First-principles data

formula & case & theory & remark & result \\
\hline
interstitially incorporated O$_2$ molecule in amorphous InGaZnO$_4$ prepared by melt quenching at 270 K/ps & cavity-adjacent position occupied in the 0 charge state by spin-triplet O$_2$, with a 2.59 Å In–O bond and the second O uncoordinated by metal & DFT (r2SCAN) & a learned potential made the glass; not checked against measurements, and a related check on crystals missed; one site in one model; in a larger cell the conduction band may take its electrons & transition level ε(0/2-) measured down from the CBM 0.38 eV; transition level ε(-/2-) measured down from the CBM -0.08 eV \\
interstitial oxygen in amorphous indium gallium zinc oxide (In:Ga:Zn = 2:1:2) & at a site where it rests at charge 0 as a peroxide ion, with O bonded to Ga at 1.88 Å, Zn at 2.01 Å, and O bonded to In at 2.12 Å, Zn at 2.16 Å, In at 2.50 Å & DD-PBE0 & a learned potential made the glass; not checked against measurements, and a related check on crystals missed; one site in one model & transition level ε(0/2-) measured down from the CBM 1.18 eV; transition level ε(0/2-) measured from the VBM 2.06 eV \\
chlorine substituting for oxygen in amorphous indium gallium zinc oxide (In:Ga:Zn = 3:2:1) & parent site O, CN = 3: Ga (1.82 Å), Zn (1.88 Å), In (2.14 Å) & HSE06 (relaxed in HSE06) & a learned potential made the glass; not checked against measurements; one site in one model & transition level ε(+/-) measured down from the CBM -0.94 eV \\
N_O in amorphous Ga-Zn oxide (Ga:Zn = 1:1) & O site, original bond lengths 1.91 Å (Ga) and 1.98, 2.00, 2.02 Å (Zn) & DD-PBE0 & a learned potential made the glass; not checked against measurements, and a related check on crystals missed; one site in one model & transition level ε(+/-) measured down from the CBM 1.40 eV; transition level ε(+/-) measured from the VBM 2.41 eV \\
an O vacancy in amorphous In-Ga oxide (In:Ga = 1:5) & 180-atom sample no. 2 & DFT (r2SCAN) & a learned potential made the glass; not checked against measurements; the RPA puts such levels lower in energy & thermodynamic (+2/0) level measured downwards from the conduction band minimum, with the site optimized separately for each charge state -0.20 eV \\
interstitial oxygen in amorphous indium gallium zinc oxide (In:Ga:Zn = 1:2:1) & at a site where it rests at charge 0 as a peroxide ion, with O bonded to Zn at 2.08 Å, Ga at 2.17 Å, In at 2.22 Å, and O bonded to Ga at 2.12 Å, In at 2.18 Å & DFT (r2SCAN) & a learned potential made the glass; not checked against measurements, and a related check on crystals missed; a single hole may be bound too weakly; one site in one model; a lower form of another sort isn't counted; the holes would rather be in the valence band & transition level ε(-/2-) measured down from the CBM 1.45 eV; transition level ε(-/2-) measured from the VBM -0.05 eV \\
self-trapped holes (a peroxide at charge +2) in amorphous Ga2O3 & on atoms within a few Å of an O site at the top of the valence band, originally bonded to Ga at 1.87 Å, Ga at 1.98 Å, Ga at 2.07 Å & DD-PBE0 & a learned potential made the glass; not checked against measurements, and a related check on crystals missed; a single hole may be bound too weakly; one site in one model & transition level ε(2+/+) measured down from the CBM 2.54 eV; transition level ε(+/0) measured down from the CBM 2.94 eV; transition level ε(2+/+) measured from the VBM 2.20 eV; transition level ε(+/0) measured from the VBM 1.80 eV \\
chlorine substituting for oxygen in amorphous indium gallium zinc oxide (In:Ga:Zn = 1:1:4) & in place of an O atom that was bonded to two Zn (1.97, 1.97 Å) and two In (2.08, 2.48 Å) & HISS & a learned potential made the glass; not checked against measurements; one site in one model; includes a lasting rearrangement of the glass & transition level ε(+/-) measured down from the CBM -0.64 eV \\
N on O's site in amorphous In-Ga-Zn oxide (In:Ga:Zn = 2:3:1) & at an O site originally bonded to Ga at 1.84 Å, Ga at 1.85 Å, In at 2.16 Å & hybrid DFT (HSE06) & a learned potential made the glass; not checked against measurements, and a related check on crystals missed; a single hole may be bound too weakly; one site in one model & transition level ε(+/0) measured down from the CBM 1.84 eV; transition level ε(0/-) measured down from the CBM 0.92 eV; transition level ε(+/0) measured from the VBM 0.89 eV; transition level ε(0/-) measured from the VBM 1.81 eV \\
N_O in amorphous In-Zn oxide (In:Zn = 1:1) & oxygen position formerly bound to one zinc (1.95 Å) and two indium atoms (2.05, 2.11 Å) & DFT (r2SCAN) & a learned potential made the glass; not checked against measurements, and a related check on crystals missed; the RPA puts such levels lower in energy; one site in one model & transition level ε(+/-) measured down from the CBM 0.13 eV \\
an interstitial O2 molecule in amorphous In-Ga-Zn oxide (In:Ga:Zn = 2:1:1) & at a site beside a void where it rests at charge 0 as a triplet O2 molecule, with O bonded to In at 2.61 Å, and O bonded to Zn at 2.30 Å & DD-PBE0 & a learned potential made the glass; not checked against measurements, and a related check on crystals missed; one site in one model; includes a lasting rearrangement of the glass & transition level ε(0/2-) measured down from the CBM 1.20 eV; transition level ε(0/-) measured down from the CBM 1.38 eV; transition level ε(-/2-) measured down from the CBM 1.03 eV \\
O vacancy holding one H in amorphous In-Zn oxide (In:Zn = 1:3) & N = 9 sites, environment 1 In + 3 Zn, mean & hybrid DFT (HSE06) & a learned potential made the glass; not checked against measurements; the RPA puts such levels lower in energy; some of its traps are shallow in r2SCAN, and may ionise in a larger cell & transition level ε(+/-) measured down from the CBM -0.98 eV \\
H at an interstitial site in amorphous In-Ga oxide (In:Ga = 3:1 at. ratio) & mean value over samples & HISS & a learned potential made the glass; not checked against measurements & charge transition level ε(+1/-1) below the CBM using the lowest-energy site of each charge state (-1 state restricted to the hydride) -0.79 eV \\
oxygen vacancy in amorphous In–Ga–Zn–O (In:Ga:Zn = 3:1:2) & simulation cell of 168 atoms, sample ID 6 & hybrid DFT (HSE06) & a learned potential made the glass; not checked against measurements; the RPA puts such levels lower in energy; corrected for the glass's own relaxation & thermodynamic (+2/0) level measured downwards from the conduction band minimum, with the site optimized separately for each charge state -0.38 eV \\
N_O in amorphous In-Zn oxide (In:Zn = 1:5) & in place of an O atom that was bonded to two Zn (2.08, 2.08 Å) and two In (2.20, 2.31 Å) & hybrid DFT (HSE06) & a learned potential made the glass; not checked against measurements, and a related check on crystals missed; the RPA puts such levels lower in energy; one site in one model & transition level ε(+/-) measured down from the CBM 0.73 eV \\
oxygen vacancy in amorphous In–Ga–Zn–O (In:Ga:Zn = 3:1:1) & simulation cell of 168 atoms, sample ID 7 & DD-PBE0 & a learned potential made the glass; not checked against measurements & thermodynamic (+2/0) level measured downwards from the conduction band minimum, with the site optimized separately for each charge state -0.04 eV \\
N_O in amorphous Ga-Zn oxide (Ga:Zn = 1:2) & O site, original bond lengths 1.87 Å (Ga) and 1.99, 2.20, 2.21 Å (Zn) & HSE06 (relaxed in HSE06) & a learned potential made the glass; not checked against measurements, and a related check on crystals missed; one site in one model & transition level ε(+/0) measured down from the CBM 1.81 eV; transition level ε(0/-) measured down from the CBM 1.12 eV; transition level ε(+/-) measured from the VBM 1.12 eV; transition level ε(+/0) measured from the VBM 0.77 eV; transition level ε(0/-) measured from the VBM 1.47 eV \\
N_O in amorphous In-Zn oxide (In:Zn = 2:1) & at an O site originally bonded to Zn at 1.87 Å, In at 2.04 Å, Zn at 2.05 Å & DD-PBE0 & a learned potential made the glass; not checked against measurements, and a related check on crystals missed; one site in one model & transition level ε(+/-) measured down from the CBM 0.45 eV; transition level ε(+/-) measured from the VBM 2.03 eV \\
interstitial oxygen in amorphous indium gallium zinc oxide (In:Ga:Zn = 1:3:6) & at a site where it rests at charge 0 as a peroxide ion, with O bonded to Ga at 1.94 Å, Ga at 1.97 Å, Zn at 2.35 Å, and O bonded to Zn at 2.06 Å, Zn at 2.32 Å, Zn at 2.49 Å & DFT (r2SCAN) & a learned potential made the glass; not checked against measurements, and a related check on crystals missed; a single hole may be bound too weakly; one site in one model; a lower form of another sort isn't counted; the holes would rather be in the valence band & transition level ε(-/2-) measured down from the CBM 1.42 eV; transition level ε(-/2-) measured from the VBM -0.23 eV \\
F on O's site in amorphous In-Ga-Zn oxide (In:Ga:Zn = 5:1:6) & mean over sites & DD-PBE0 & a learned potential made the glass; not checked against measurements; some sites trap no further electrons; some of its traps are shallow in r2SCAN, and may ionise in a larger cell & transition level ε(+/-) measured down from the CBM -0.61 eV \\
interstitial O in amorphous Ga-Zn oxide (Ga:Zn = 2:1) & at a site where it rests at charge 0 as a peroxide ion, with O bonded to Ga at 1.89 Å, Zn at 2.22 Å, and O bonded to Ga at 1.86 Å, Zn at 2.05 Å & DD-PBE0 & a learned potential made the glass; not checked against measurements, and a related check on crystals missed; one site in one model & transition level ε(0/2-) measured down from the CBM 2.21 eV; transition level ε(0/2-) measured from the VBM 2.45 eV \\
interstitial hydrogen in amorphous indium gallium zinc oxide (In:Ga:Zn = 5:1:3) & mean value over samples & HSE06 (relaxed in HSE06) & a learned potential made the glass; not checked against measurements; the RPA puts such levels lower in energy; some of its traps are shallow in r2SCAN, and may ionise in a larger cell & thermodynamic (+1/-1) level measured downwards from the conduction band minimum, with the site optimized separately for each charge state -0.90 eV \\
interstitial O in amorphous In-Ga-Zn oxide (In:Ga:Zn = 1:3:2) & at a site where it rests at charge 0 as a peroxide ion, with O bonded to Ga at 1.92 Å, Zn at 2.12 Å, and O bonded to Ga at 1.89 Å, Zn at 2.00 Å & hybrid DFT (HSE06) & a learned potential made the glass; not checked against measurements, and a related check on crystals missed; a single hole may be bound too weakly; one site in one model & transition level ε(0/-) measured down from the CBM 0.71 eV; transition level ε(-/2-) measured down from the CBM 1.47 eV; transition level ε(0/-) measured from the VBM 2.10 eV; transition level ε(-/2-) measured from the VBM 1.34 eV \\
interstitial O in amorphous In-Ga-Zn oxide (In:Ga:Zn = 4:1:1) & at a site where it rests at charge 0 as a peroxide ion, with O bonded to Ga at 1.89 Å, In at 2.26 Å, and O bonded to Zn at 1.98 Å, In at 2.21 Å, Ga at 2.21 Å & HISS & a learned potential made the glass; not checked against measurements, and a related check on crystals missed; one site in one model; includes a lasting rearrangement of the glass & transition level ε(0/2-) measured down from the CBM 1.59 eV; transition level ε(0/2-) measured from the VBM 1.67 eV \\
CO substituting for N in freestanding monolayer h-BN & - & r2SCAN+rVV10 & the conduction band edge is a weakly bound state; such values missed their lab check & transition level ε(+/0) measured down from the CBM 5.47 eV; transition level ε(0/-) measured down from the CBM 2.47 eV \\
interstitial O in amorphous In-Ga-Zn oxide (In:Ga:Zn = 2:1:3) & at a site where it rests at charge 0 as a peroxide ion, with O bonded to In at 2.09 Å, In at 2.19 Å, and O bonded to In at 2.20 Å, Zn at 2.24 Å & HISS & a learned potential made the glass; not checked against measurements, and a related check on crystals missed; a single hole may be bound too weakly; one site in one model & transition level ε(0/-) measured down from the CBM 1.24 eV; transition level ε(-/2-) measured down from the CBM 1.37 eV; transition level ε(0/-) measured from the VBM 1.93 eV; transition level ε(-/2-) measured from the VBM 1.79 eV \\
fluorine substituting for oxygen in amorphous indium gallium zinc oxide (In:Ga:Zn = 10:1:1) & O site, original bond lengths 2.03 Å (Zn) and 2.13, 2.16, 2.37 Å (In) & HSE06 (relaxed in HSE06) & a learned potential made the glass; not checked against measurements; one site in one model & transition level ε(+/-) measured down from the CBM -0.64 eV \\
N on O's site in amorphous Ga-Zn oxide (Ga:Zn = 5:1) & at an O site originally bonded to Ga at 1.86 Å, Ga at 1.89 Å, Ga at 1.98 Å & hybrid DFT (HSE06) & a learned potential made the glass; not checked against measurements, and a related check on crystals missed; a single hole may be bound too weakly; one site in one model; may include the glass's own relaxation & transition level ε(+/0) measured down from the CBM 1.92 eV; transition level ε(0/-) measured down from the CBM 1.62 eV; transition level ε(+/0) measured from the VBM 1.41 eV; transition level ε(0/-) measured from the VBM 1.71 eV \\
nitrogen substituting for oxygen in amorphous indium gallium zinc oxide (In:Ga:Zn = 1:1:2) & O site, original bond lengths 1.88 Å (Ga) and 2.02, 2.07, 2.08 Å (Zn) & DD-PBE0 & a learned potential made the glass; not checked against measurements, and a related check on crystals missed; a single hole may be bound too weakly; one site in one model; may include the glass's own relaxation; includes a lasting rearrangement of the glass & transition level ε(0/-) measured down from the CBM 2.02 eV; transition level ε(0/-) measured from the VBM 1.55 eV \\
N_O in amorphous Ga-Zn oxide (Ga:Zn = 1:5) & on a host O site, original nearest neighbours Zn (1.88 Å), Zn (1.90 Å) and Ga (1.98 Å) & HISS & a learned potential made the glass; not checked against measurements, and a related check on crystals missed; one site in one model; includes a lasting rearrangement of the glass & transition level ε(+/-) measured down from the CBM 0.89 eV; transition level ε(+/-) measured from the VBM 2.57 eV \\
nitrogen substituting for oxygen in amorphous indium gallium zinc oxide (In:Ga:Zn = 2:2:1) & oxygen position formerly bound to one gallium (1.86 Å) and two indium atoms (2.09, 2.23 Å) & DD-PBE0 & a learned potential made the glass; not checked against measurements, and a related check on crystals missed; one site in one model; includes a lasting rearrangement of the glass & transition level ε(+/-) measured down from the CBM 1.36 eV; transition level ε(+/-) measured from the VBM 2.35 eV \\